Simulation summary

otherwise adsorbate-free Si(001)-(2×1) slab containing rebonded SB steps, reaction GeH3* → GeH2* + H* (decomposition of an adsorbed fragment; the group's H moves to a surface Si atom that is two bonds from its site, and its Ge atom bonds to a surface Si atom that is bonded to its site) at two neighbouring rebonded atoms at a step's foot (Si-GeH3 and Si-H), surface cell area 4.73 nm² / HSE06-D3(BJ)//r2SCAN+rVV10 (remark: r2SCAN+rVV10 missed its lab check on barriers; a bare dimer is flat rather than buckled in some state; a spin crossing wasn't calculated; its electronic state is in doubt; the steps were kept buckled, though a level form with spins is lower in some methods) / activation energy E$_{a}$: 0.66 eV / reverse activation energy: 1.48 eV
amorphous Si3N4 with 4.3 F and 4.3 NH per nm², etch step (*N)2(*NH)SiF + COF2(g) → (*N)2SiF2 + *NH(COF) (COF2 breaking the Si-N back bond (to *NH)), at the Si that starts bonded to F at 1.59, N at 1.69, N at 1.80 and N at 1.84 Å, whose 1.69 Å bond breaks, 1.16 nm² cell / r2SCAN+rVV10 (remark: this method missed its lab check on barriers; its edge-sharing tetrahedra may be unusually reactive; one patch of a glass that a learned potential made; one site of one small amorphous model; the path runs on past a lower adduct; the surface is metastable, as it has a lower form) / E$_{act}$ (adsorbed reactants → TS): 1.81 eV / transition-state energy relative to the separated reactants: 1.38 eV / reverse barrier from an intermediate: 1.01 eV / ΔE‡_overall (maximum of E$_{j}$ − E$_{i}$ with state j after state i): 1.81 eV
Ge(100)-(2×1), with one OH and one H on each dimer, and every OH on the same side of the row, reaction O-H* + ZrCp(NMe2)3 → O-Zr(C5H5)(NMe2)2* + HNMe2 (first ligand exchange), 1.28 nm² cell / r2SCAN+rVV10 (remark: this method missed its lab check on barriers; no saddle was found; the barrier from the intact adsorbed state is unknown) / activation barrier relative to the start of the reaction pathway: 0.00 eV / overall energy barrier including desorption (largest rise from any state to a later one): 0.82 eV
Au(111) at zero adsorbate coverage, etch step CF4(g) → CF3 (on 1 Au) + F (on 3 Au) (CF4 breaking its C-F bond), surface unit cell of 1.16 nm² / r2SCAN+rVV10 (remark: not checked against measurements) / E(TS) − E(adsorbed state): 2.66 eV / transition-state energy relative to the separated reactants: 2.42 eV / reverse activation energy: 1.37 eV / maximum energy climb along the reaction path, from any state to a later one: 2.66 eV
(110) ZnF$_{2}$ surface, ligand transfer F* + AlCl(CH3)2 → CH3* + AlFCl(CH3), which hands CH3 to a top Zn atom (originally bonded to 5 F; already with 1 CH3 in place of as many F), surface unit cell of 1.65 nm² / RPBE//r2SCAN+rVV10 (remark: r2SCAN+rVV10 missed its lab check on barriers; a higher saddle may lie on the way; a lower path may exist; the barrier may be largely the molecule's release from another site) / E(TS) − E(adsorbed state): 1.65 eV / transition-state energy relative to the separated reactants: 0.70 eV / barrier for the reverse step, starting from the adsorbed products: 1.00 eV
α-quartz SiO$_{2}$(0001) with a bare, siloxane-reconstructed surface, etch step (*O)3SiF + HCl(g) → (*O)2SiClF + *OH (HCl breaking the Si-O back bond; once the site has reacted with 1 HF), 1.44 nm² supercell / HSE06-D3(BJ)//r2SCAN+rVV10 with a ωB97M-V cluster correction (remark: r2SCAN+rVV10 missed its lab check on barriers) / E$_{act}$ (adsorbed reactants → TS): 1.49 eV / transition-state energy relative to the separated reactants: 1.26 eV / reverse activation energy: 0.44 eV / ΔE‡_overall (maximum of E$_{j}$ − E$_{i}$ with state j after state i): 1.49 eV
fluorinated monoclinic HfO2(-111), with 18.3 F per nm², ligand transfer F* + SiH4 → H* + SiH3F, which hands H to a top Hf atom (originally bonded to 5 F and 3 O), 1.31 nm² cell / ωB97M-V//r2SCAN+rVV10 (remark: r2SCAN+rVV10 missed its lab check on barriers; the starting site has a lower form; the surface is metastable, as it has a lower form) / E(TS) − E(adsorbed state): 1.14 eV / transition-state energy relative to the separated reactants: 0.82 eV / barrier for the reverse step, starting from the adsorbed products: 0.08 eV
clean (110)-oriented GaAs surface, reaction H2O(g) → OH* + H* (dissociative adsorption; OH goes to the Ga atom and H to the As atom) at two bonded surface atoms (bare Ga and bare As), surface cell area 1.35 nm² / ωB97M-V//r2SCAN+rVV10 (remark: r2SCAN+rVV10 missed its lab check on barriers) / barrier height referenced to the adsorbed state: 1.71 eV / transition-state energy relative to the separated reactants: 0.78 eV / reverse activation energy: 0.81 eV
otherwise clean Ge(111)-(2×2) with adatoms, reaction CH3* + H* → CH4(g) (recombinative desorption) at an adatom and the nearest rest atom (Ge-CH3 and Sn-H), surface cell area 1.66 nm² / r2SCAN+rVV10 (remark: this method missed its lab check on barriers) / activation energy E$_{a}$: 2.12 eV / ΔE‡_rev (adsorbed products): 2.35 eV
otherwise clean GaN(10-10) surface, reaction NH3(g) + CH3* → NH2* + CH4(g) (exchange with a surface group; the molecule's H atom bonds to the surface group's C atom, and the rest of the molecule stays on the surface) at a surface Ga atom, H on an adjacent N, 1.32 nm² surface cell / ωB97M-V//r2SCAN+rVV10 (remark: not checked against measurements; a higher saddle may lie on the way; the barrier may be largely the molecule's release from another site; the saddle covers only a later part of the step) / barrier height referenced to the adsorbed state: 1.68 eV / transition-state energy relative to the separated reactants: 0.02 eV
hydroxylated bixbyite In$_{2}$O$_{3}$(111), with 3.4 bridging OH per nm², reaction O-H* + ZrCl4 → O-ZrCl3* + HCl (first ligand exchange), 1.78 nm² surface cell / rev-vdW-DF2//r2SCAN+rVV10 (remark: r2SCAN+rVV10 missed its lab check on barriers; no saddle was found) / E$_{act}$ (adsorbed reactants → TS): 2.00 eV
β-ZrF4(-111), ligand transfer F* + Ga(CH3)3 → CH3* + GaF(CH3)2, which hands CH3 to a top Zr atom (originally bonded to 6 F), 1.80 nm² cell / RPBE//r2SCAN+rVV10 (remark: r2SCAN+rVV10 missed its lab check on barriers; a higher saddle may lie on the way; a lower path may exist) / E(TS) − E(adsorbed state): 0.74 eV / transition-state energy relative to the separated reactants: 0.97 eV / barrier for the reverse step, starting from the adsorbed products: 0.41 eV
otherwise clean InAs(110), reaction Ga(C2H5)2* → GaC2H5* + H* + C2H4(g) (β-hydride elimination; the group's β H atom goes to a surface In atom that is bonded to its site) at two bonded surface atoms (In-H and As-Ga(C2H5)2), 1.57 nm² cell / HSE06-D3(BJ)//r2SCAN+rVV10 (remark: not checked against measurements) / activation energy E$_{a}$: 1.91 eV / ΔE‡_rev (adsorbed products): 0.80 eV
otherwise hydrogen-terminated Si(110) surface, reaction GeCl3* + H* → GeCl2* + HCl(g) (elimination from an adsorbed fragment; the group's Cl leaves with the other site's H, and its Ge atom bonds to that site) at two bonded surface atoms (Ge-GeCl3 and Ge-H), 1.25 nm² surface cell / HSE06-D3(BJ)//r2SCAN+rVV10 (remark: not checked against measurements; the saddle may be that of another motion) / E$_{a}$: 1.98 eV / ΔE‡_rev (adsorbed products → TS): 0.17 eV / overall energy barrier including desorption (largest rise from any state to a subsequent one): 2.08 eV
NH$_{2}$/H-terminated AlN(10-10), with one NH$_{2}$ per surface Al and one H per surface N, reaction N-H* + AlHMe2 → N-AlMe2* + H2 (first ligand exchange), surface cell area 0.93 nm² / r2SCAN+rVV10 (remark: this method missed its lab check on barriers) / barrier height referenced to the adsorbed state: 0.83 eV / transition-state energy relative to the separated reactants: -0.90 eV / reverse barrier from an intermediate: 0.18 eV
α-Al$_{2}$O$_{3}$(0001) slab with a fluorinated surface holding 10.2 F per nm², ligand transfer F* + Sn(acac)2 → acac* + SnF(acac), which hands acac to a top Al atom (originally bonded to 2 O and 2 F), surface unit cell of 1.37 nm² / RPBE//r2SCAN+rVV10 (remark: r2SCAN+rVV10 missed its lab check on barriers; a lower path may exist; the saddle covers only part of the step; the saddle may be that of another motion; the starting site has a lower form) / E(TS) − E(adsorbed state): 0.12 eV / transition-state energy relative to the separated reactants: 0.64 eV / barrier for the reverse step, starting from the adsorbed products: 1.02 eV
La$_{2}$Si$_{2}$O$_{7}$ glass, reaction La-O + CH3OH → La-OCH3 + H-O of one molecule with one La-O bond, at the bond with the lowest TS energy found / rev-vdW-DF2 on r2SCAN+rVV10 geometries (remark: barely checked against measurements; a learned potential made the glass; probably about 0.2 eV too low, to judge by coupled cluster on molecules; the search is unsure in glasses with a metal; the molecule may have easier ways to react) / activation energy relative to the molecule's lowest-energy state next to the bond: 0.40 eV
Al(111) surface, no adsorbates or surface termination groups, reaction F* + SiF3* → SiF4 (ligand's removal by a reducing agent's fragment; following SiF4 → SiF3* + F*; the grafted Si is bonded to one Al of the surface), surface cell area 1.10 nm² / RPBE//r2SCAN+rVV10 (remark: not checked against measurements; the reference surface isn't in its lowest form) / activation energy E$_{a}$: 0.37 eV
hydroxylated (0001) surface of hexagonal La$_{2}$O$_{3}$ with 10.0 OH groups per nm², reaction O-H* + O-AlMe(OiPr)* → (O)2Al(OiPr)* + CH4 (later ligand exchange; following O-H* + AlMe2(OiPr) → O-AlMe(OiPr)* + CH4; the grafted Al is bonded to one O and one OH of the surface), surface cell area 1.20 nm² / RPBE//r2SCAN+rVV10 (remark: r2SCAN+rVV10 missed its lab check on barriers; may be largely strain) / activation energy E$_{a}$: 1.01 eV / ΔE‡_rev (adsorbed products): 1.80 eV
hydroxylated rutile SnO$_{2}$(110) with 4.7 terminal OH and 4.7 bridging OH per nm², reaction O-ZnMe* + H2O → O-Zn(OH)* + CH4 (co-reactant's ligand exchange; following O-H* + ZnMe2 → O-ZnMe* + CH4; the grafted Zn is bonded to one O and one OH of the surface), surface cell area 1.29 nm² / r2SCAN+rVV10 (remark: this method missed its lab check on barriers; sensitive to the slab's thickness) / barrier height referenced to the adsorbed state: 1.10 eV / transition-state energy relative to the separated reactants: 0.20 eV
clean Si$_{0.75}$Ge$_{0.25}$(001)-(2×1) strained to Si (−1.0%), reaction Sn (adatom) + Si (top layer) → Sn (top layer) + Si (adatom) (an adatom's exchange into the top layer), surface cell area 2.36 nm² / rev-vdW-DF2//r2SCAN+rVV10 (remark: not checked against measurements; a spin crossing wasn't calculated; its electronic state is in doubt; one random arrangement of the alloy) / energy barrier from a local minimum to a saddle point, largest along the path: 1.36 eV / back-reaction barrier (largest minimum-to-saddle climb): 1.11 eV
clean (110)-oriented GaP surface, reaction Be (adatom) + Ga (top layer) → Be (top layer) + Ga (adatom) (an adatom's exchange into the top layer), surface cell area 1.25 nm² / r2SCAN+rVV10 (remark: not checked against measurements) / activation energy E$_{a}$: 0.43 eV / reverse activation energy: 1.71 eV